Computed values

* monoclinic ZrO2 (P21/c), interstitial C, net spin 0 μB at charge 0 and 1 μB at charge -1, in a metastable form at charge 0: r²SCAN + one-dimensional multiphonon theory with HSE06 coupling (remark: one charge is never the lowest (negative U); the host also self-traps holes; other routes probably dominate; depends on where the coupling is taken; such values missed their lab check badly, and real capture can be far faster) direct multiphonon capture cross-section at 300 K (hole capture at charge -1) 9.2e-18 cm²
* α-quartz silicon(IV) oxide (P3_221), oxygen vacancy neighboring a substitutional germanium impurity at the silicon site, total magnetic moment 1 μB for q = +1 and 0 μB for q = 0, metastable configuration at q = +1: HISS + one-dimensional multiphonon theory with HSE06 coupling (remark: one charge is never the lowest (negative U); such values missed their lab check badly, and real capture can be far faster) direct multiphonon capture cross-section at 300 K (hole capture at charge 0) 2.6e-15 cm²
* zinc-blende Si0.5Ge0.5 (F-43m), substitutional zinc impurity at the silicon site, ordered alloy, total magnetic moment 1 μB for q = -1 and 0 μB for q = -2: HISS + one-dimensional multiphonon theory with HSE06 coupling (remark: other routes probably dominate; such values missed their lab check badly, and real capture can be far faster) direct multiphonon capture cross-section at 300 K (electron capture at charge -1) 5e-22 cm²
* A-type lanthanum sesquioxide, substitutional iron impurity at the lanthanum site, net spin moment: 4 μB for charge -1, 3 μB for charge -2: DD-r²SCAN + one-dimensional multiphonon theory with HSE06 coupling (remark: it has rearranged away from the named sites; a real capture probably passes through an excited state; one vibration describes it poorly; from an extrapolated curve; such values missed their lab check badly, and real capture can be far faster) direct multiphonon capture cross-section at 300 K (electron capture at charge -1) 6.9e-17 cm²
* bixbyite diindium trioxide (Ia-3), indium vacancy neighboring a substitutional gallium impurity at the indium site, at In sites with 6 O neighbors (average 2.19 Å) and 6 O neighbors (average 2.19 Å), spin moment 1 μB in the -2 charge state and 0 μB in the -3 charge state, with the -3 charge state in a metastable structure: HISS + one-dimensional multiphonon theory with HSE06 coupling (remark: one charge is never the lowest (negative U); such values missed their lab check badly, and real capture can be far faster) direct multiphonon capture cross-section at 300 K (electron capture at charge -2) 1.3e-17 cm²
* monoclinic hafnium(IV) oxide (P2_1/c), oxygen vacancy neighboring a substitutional silicon impurity at the hafnium site, on O bonded to 3 Hf at 2.08 Å on average, magnetization 0 μB per cell at charge 0 and 1 μB per cell at charge -1: HISS + one-dimensional multiphonon theory with HSE06 coupling (remark: one vibration describes it poorly; the carrier changes its orbital on the way; from an extrapolated curve; near or past the s-wave limit, so it only shows fast capture; such values missed their lab check badly, and real capture can be far faster) direct multiphonon capture cross-section at 300 K (electron capture at charge 0) 1.5e-14 cm²
* anatase TiO2 (I41/amd), Co on Ti's site, net spin 3 μB at charge +2 and 2 μB at charge +1, in a metastable form at charge +1: HISS + one-dimensional multiphonon theory with HSE06 coupling (remark: the same atoms are lower as another defect; the spin is unsure; the carrier changes its orbital on the way; the host also self-traps holes; from an extrapolated curve; such values missed their lab check badly, and real capture can be far faster) direct multiphonon capture cross-section at 300 K (hole capture at charge +1) 5.7e-16 cm²
* beta-trisilicon tetranitride, hydrogen interstitial neighboring a substitutional magnesium impurity at the silicon site, total magnetic moment 1 μB for q = 0 and 0 μB for q = -1, metastable configuration at q = -1: HISS + one-dimensional multiphonon theory with HSE06 coupling (remark: from an extrapolated curve; near or past the s-wave limit, so it only shows fast capture; such values missed their lab check badly, and real capture can be far faster) direct multiphonon capture cross-section at 300 K (hole capture at charge -1) 7.1e-14 cm²
* tetragonal SrTiO3 (I4/mcm), Au on Ti's site, net spin 0 μB at charge +1 and 1 μB at charge 0: HISS + one-dimensional multiphonon theory with HSE06 coupling (remark: one charge is never the lowest (negative U); the carrier changes its orbital on the way; depends on the cell's size; may include a distortion of the host itself; such values missed their lab check badly, and real capture can be far faster) direct multiphonon capture cross-section at 300 K (hole capture at charge 0) 1.2e-17 cm²
* 4H-carborundum, carbon vacancy neighboring a substitutional germanium impurity at the silicon site, hk configuration, Si(h) and C(k) sites, total magnetic moment 0 μ_B for q = +2 and 1 μ_B for q = +1: DD-r²SCAN + one-dimensional multiphonon theory with HSE06 coupling (remark: the carrier changes its orbital on the way; such values missed their lab check badly, and real capture can be far faster) direct multiphonon capture cross-section at 300 K (hole capture at charge +1) 3.6e-22 cm²
* rutile tin(IV) oxide, substitutional technetium impurity at the tin site, net spin moment: 1 μB for charge +2, 2 μB for charge +1: r²SCAN + one-dimensional multiphonon theory with HSE06 coupling (remark: other routes probably dominate; depends on where the coupling is taken; such values missed their lab check badly, and real capture can be far faster) direct multiphonon capture cross-section at 300 K (electron capture at charge +2) 1.3e-19 cm²
* CuAu-I ordered In0.5Ga0.5As, substitutional antimony impurity at the gallium site, net spin moment: 0 μB for charge +2, 1 μB for charge +1: r²SCAN + one-dimensional multiphonon theory with HSE06 coupling (remark: other routes probably dominate; such values missed their lab check badly, and real capture can be far faster) direct multiphonon capture cross-section at 300 K (hole capture at charge +1) 2.1e-17 cm²
* α-aluminum(III) oxide, oxygen vacancy neighboring a substitutional carbon impurity at the oxygen site, net spin moment: 0 μB for charge 0, 1 μB for charge -1: HSE06 + one-dimensional multiphonon theory (remark: a lower electronic state was found; such values missed their lab check badly, and real capture can be far faster) direct multiphonon capture cross-section at 300 K (electron capture at charge 0) 2.2e-18 cm², direct multiphonon capture cross-section at 150 K (electron capture at charge 0) 1.1e-18 cm², direct multiphonon capture cross-section at 450 K (electron capture at charge 0) 6.9e-18 cm², direct multiphonon capture coefficient at 300 K (electron capture at charge 0) 4.2e-11 cm³/s, activation energy of the capture cross-section near 300 K (electron capture at charge 0) 0.06 eV
* Si (elemental silicon), fluorine interstitial neighboring the carbon interstitial, net spin moment: 1 μB for charge 0, 0 μB for charge -1: r²SCAN + one-dimensional multiphonon theory with HSE06 coupling (remark: from an extrapolated curve; other routes probably dominate; such values missed their lab check badly, and real capture can be far faster) direct multiphonon capture cross-section at 300 K (hole capture at charge -1) 8.8e-19 cm²
* cubic Sc2O3 (Ia-3), N on O's site, net spin 1 μB at charge 0 and 0 μB at charge -1: DD-r²SCAN + one-dimensional multiphonon theory with HSE06 coupling (remark: other routes probably dominate; such values missed their lab check badly, and real capture can be far faster) direct multiphonon capture cross-section at 300 K (hole capture at charge -1) 2.4e-19 cm²
* Ge (germanium), nitrogen on a lattice site neighboring boron on a lattice site, net spin moment: 2 μB for charge -2, 1 μB for charge -3: HSE06 + one-dimensional multiphonon theory (remark: one charge is never the lowest (negative U); the spin is unsure; a lower electronic state was found; it has rearranged away from the named sites; the pair isn't bound at some charges; from an extrapolated curve; other routes probably dominate; depends on where the coupling is taken; such values missed their lab check badly, and real capture can be far faster) direct multiphonon capture cross-section at 300 K (hole capture at charge -3) 1.3e-18 cm², direct multiphonon capture cross-section at 150 K (hole capture at charge -3) 1.5e-20 cm², direct multiphonon capture cross-section at 450 K (hole capture at charge -3) 1.2e-17 cm², direct multiphonon capture coefficient at 300 K (hole capture at charge -3) 2.5e-11 cm³/s, activation energy of the capture cross-section near 300 K (hole capture at charge -3) 0.16 eV
* diamond (carbon), hydrogen interstitial neighboring germanium on a lattice site, total magnetic moment 1 μB for q = 0 and 0 μB for q = -1, metastable configuration at q = 0: r²SCAN + one-dimensional multiphonon theory with HSE06 coupling (remark: the pair isn't bound at some charges; other routes probably dominate; such values missed their lab check badly, and real capture can be far faster) direct multiphonon capture cross-section at 300 K (electron capture at charge 0) 4.2e-21 cm²
* GaN (gallium mononitride), nitrogen self-interstitial neighboring a substitutional germanium impurity at the gallium site, net spin moment: 1 μB for charge +1, 0 μB for charge 0: HISS + one-dimensional multiphonon theory with HSE06 coupling (remark: from an extrapolated curve; such values missed their lab check badly, and real capture can be far faster) direct multiphonon capture cross-section at 300 K (hole capture at charge 0) 1.8e-20 cm²
* InGaZnO4 (indium gallium zinc oxide) (P2/m), gallium vacancy neighboring a zinc-on-gallium antisite defect, cation-ordered cell, M = 3 μB at charge +1, M = 2 μB at charge 0, metastable structure in charge state +1: HSE06 + one-dimensional multiphonon theory (remark: the same atoms are lower as another defect; the carrier changes its orbital on the way; from an extrapolated curve; other routes probably dominate; depends on where the coupling is taken; such values missed their lab check badly, and real capture can be far faster) direct multiphonon capture cross-section at 300 K (electron capture at charge +1) 5.4e-22 cm², direct multiphonon capture cross-section at 150 K (electron capture at charge +1) 1.2e-23 cm², direct multiphonon capture cross-section at 450 K (electron capture at charge +1) 9.2e-21 cm², direct multiphonon capture coefficient at 300 K (electron capture at charge +1) 1.3e-14 cm³/s, activation energy of the capture cross-section near 300 K (electron capture at charge +1) 0.18 eV
* ordered Hf0.5Zr0.5O2 (Pc), substitutional iron impurity at the hafnium site, net spin moment: 5 μB for charge -1, 4 μB for charge -2: DD-r²SCAN + one-dimensional multiphonon theory with HSE06 coupling (remark: from an extrapolated curve; such values missed their lab check badly, and real capture can be far faster) direct multiphonon capture cross-section at 300 K (electron capture at charge -1) 1.3e-22 cm²
* rutile GeO2 (P42/mnm), Os on Ge's site, net spin 3 μB at charge +1 and 2 μB at charge 0: r²SCAN + one-dimensional multiphonon theory with HSE06 coupling (remark: the spin is unsure; other routes probably dominate; such values missed their lab check badly, and real capture can be far faster) direct multiphonon capture cross-section at 300 K (electron capture at charge +1) 8e-18 cm², direct multiphonon capture cross-section at 300 K (hole capture at charge 0) 7.7e-21 cm²
* ZnO (zinc monoxide), hydrogen interstitial neighboring a substitutional tin impurity at the zinc site, net spin moment: 1 μB for charge +2, 0 μB for charge +1: HISS + one-dimensional multiphonon theory with HSE06 coupling (remark: one charge is never the lowest (negative U); the pair isn't bound at some charges; from an extrapolated curve; such values missed their lab check badly, and real capture can be far faster) direct multiphonon capture cross-section at 300 K (electron capture at charge +2) 1.7e-15 cm²
* GaAs (gallium monoarsenide), gallium-on-arsenic antisite defect, net spin moment: 1 μB for charge -1, 0 μB for charge -2: HISS + one-dimensional multiphonon theory with HSE06 coupling (remark: such values missed their lab check badly, and real capture can be far faster) direct multiphonon capture cross-section at 300 K (electron capture at charge -1) 4.6e-20 cm²
* wurtzite AlN (P63mc), Ca on Al's site next to a vacancy of N, net spin 1 μB at charge +1 and 0 μB at charge 0: DD-r²SCAN + one-dimensional multiphonon theory with HSE06 coupling (remark: from an extrapolated curve; such values missed their lab check badly, and real capture can be far faster) direct multiphonon capture cross-section at 300 K (hole capture at charge 0) 3.5e-18 cm²